{"formula": "FeCoMnNi", "sg": "P2/m, #10", "xc": "r²SCAN", "remark": "not the ground state; doubtful: it includes the strain energy of another functional's geometry", "formation energy from the elements [eV atom⁻¹]": 0.11}
{"formula": "ReMoS₄", "case": "two-dimensional (2D) nanosheet", "xc": "rSCAN", "remark": "doubtful: it includes the strain energy of another functional's geometry", "formation energy from the elements [eV atom⁻¹]": -0.69}